Calculated properties

crystal & system & functional & result \\
\hline
NpSO5 & sheet, +3.6% biaxial strain in its plane & r2SCAN meta-GGA & largest atomic spin magnetic moment 1.129 μ_B \\
double perovskite Ca$_{3}$WO$_{6}$ & ε$_{biax}$ = +1.5% in the (100) plane & HSE06 hybrid DFT & longest center-to-vertex distance in the W coordination polyhedron 1.936 angstrom; strain perpendicular to the (100) plane -1.052 % \\